r2SCAN meta-GGA run on Rh4Zn3Sn (R-3m) finished: interband contribution to ε_2 at 0.5 eV = 20, interband contribution to ε_2 at 0.75 eV = 15, interband contribution to ε_2 at 1 eV = 16, interband contribution to ε_2 at 1.25 eV = 19, interband contribution to ε_2 at 1.5 eV = 19, interband contribution to ε_2 at 2 eV = 19
r2SCAN meta-GGA run on LaAgIn6 (Cmmm, orthorhombic) finished: interband contribution to ε_2 at 3 eV = 8.6, interband contribution to ε_2 at 5 eV = 3.9
r2SCAN meta-GGA run on Sc2Pd2Sn (R-3m, rhombohedral) finished: interband contribution to ε_2 at 0.5 eV = 32, interband contribution to ε_2 at 0.75 eV = 41, interband contribution to ε_2 at 1 eV = 33, interband contribution to ε_2 at 1.25 eV = 23, interband contribution to ε_2 at 1.5 eV = 24, interband contribution to ε_2 at 2 eV = 21
r2SCAN meta-GGA run on TaPd7 (I4/mmm, tetragonal) finished: interband contribution to ε_2 at 0.5 eV = 38, interband contribution to ε_2 at 0.75 eV = 48, interband contribution to ε_2 at 1 eV = 50, interband contribution to ε_2 at 1.25 eV = 56, interband contribution to ε_2 at 1.5 eV = 46, interband contribution to ε_2 at 2 eV = 29
r2SCAN meta-GGA run on BaAu (Cmcm, orthorhombic) finished: interband contribution to ε_2 at 3 eV = 5.8, interband contribution to ε_2 at 5 eV = 4.8
r2SCAN+U+rVV10 run on K2AgCu2Cl6 (C2/m, monoclinic) finished: interband contribution to ε_2 at 3 eV = 0.19, interband contribution to ε_2 at 5 eV = 1.1
r2SCAN meta-GGA run on YCoRuP2 (I-4m2) finished: interband contribution to ε_2 at 0.5 eV = 33, interband contribution to ε_2 at 0.75 eV = 33, interband contribution to ε_2 at 1 eV = 34, interband contribution to ε_2 at 1.25 eV = 25, interband contribution to ε_2 at 1.5 eV = 21, interband contribution to ε_2 at 2 eV = 16
r2SCAN+rVV10 run on Ba3Zn2Bi2Sb2 (C2/m, monoclinic) finished: interband contribution to ε_2 at 0.5 eV = 1.6, interband contribution to ε_2 at 0.75 eV = 2.6, interband contribution to ε_2 at 1 eV = 3.6, interband contribution to ε_2 at 1.25 eV = 3.1, interband contribution to ε_2 at 1.5 eV = 4.6, interband contribution to ε_2 at 2 eV = 13